Calculated properties

When nitrogen at the coincidence interface joining Mo(110) to a graphene bilayer (most stable solute position, coverage one atom per 1.12 nm², 16:22 matching of surface cells, rotation 6.2°, graphene strain -0.1% and -2.6%) is calculated with r2SCAN+rVV10 (remark: an idealized interface, with no sites tried inside the graphene), the shortest N-Mo distance from the solute is 1.95 Å, the Bader charge of the N solute is -1.45 e, the Hirshfeld magnetic moment of the N solute is 0.00 μB and the Voronoi volume of the N solute is 10.6 Å³.